Calculated properties

Formula; Symmetry; Case; expt.; Method; Remark; Result
rock-salt CdS(001) slab; -; 10.8 Å thick layer; CdS (P63mc): electron affinity 4.5 eV (n-type); DFT (PBE); -; CBM depth below vacuum 4.74 eV
MoSeTe; Pmn2_1, No. 31; 2D slab, 3 ML; -; DFT-LDA; doubtful; E_vac − EF 4.58 eV
ZnMgSSe(11-20) slab; P3m1, No. 156; 12.1 Å thick layer; -; PET-MAD-S 1.6 (machine-learned potential); -; surface formation energy 0.39 J/m^2
Cd3SSe2; Cmc2_1, No. 36; -; -; MACE-MPA-0+D3(BJ) (machine-learned potential); -; volume per atom 27.7 A^3/atom
Ti2WHfO8; Pmm2, No. 25; -; -; DFT (PBEsol); -; electronic DOS in a window of about ±0.4 eV centered on the Fermi energy 0.139 states/eV per atom
FeCrTe2(010) slab; Imm2, No. 44; 17.1 Å thick layer; -; DFT-LDA; doubtful: it includes the strain energy of another functional's geometry; surface formation energy 1.10 J/m^2
Te5Se3; I4/mmm; -; -; PET-OMAD-S (machine-learned potential); doubtful: the cell and its end members may not have kept one structure; mixing enthalpy (reference states: Te and Se, both in space group Cmmm) -8.029 meV per atom
MnPS3; C2/m, No. 12; 2D slab, 2 ML; -; rVV10; not the ground state; cleaving energy 0.34 J/m^2
ZrCl2; -; sheet; -; PBEsol+SOC; -; ionization potential (IP) 3.94 eV
ordered Ga0.5Al0.5Bi(11-20) slab; P3m1, No. 156; 4.5 Å thick layer; -; RPBE; -; CBM depth below vacuum 3.44 eV
NiSeS(001) slab; P2_1/c, No. 14; 5.7 Å thick layer; -; DFT (PBEsol); doubtful; electronic DOS in a window of about ±0.2 eV centered on the Fermi energy 0.474 states/eV per atom
Pd4SeS7; R3; -; -; r2SCAN meta-GGA; doubtful: the cell and its end members may not have kept one structure; mixing enthalpy with respect to Pa-3 PdSe2 and Pa-3 PdS2 8.504 meV per atom